Calculated properties

formula, symmetry, theory, result
tetragonal InGa6Al, P4/mmm, r2SCAN meta-GGA, Fermi-level DOS projected onto In 5s orbitals (per eV per In atom) 0.10; Fermi-level DOS projected onto In 5p orbitals (per eV per In atom) 0.23; Fermi-level DOS projected onto Ga 4s orbitals (per eV per Ga atom) 0.11; Fermi-level DOS projected onto Ga 4p orbitals (per eV per Ga atom) 0.25; Fermi-level DOS projected onto Al 3p orbitals (per eV per Al atom) 0.19
orthorhombic Cu2CdGeTe2Se2, Fmm2, r2SCAN+rVV10, Fermi-level DOS projected onto Se 4p orbitals (per eV per Se atom) 0.004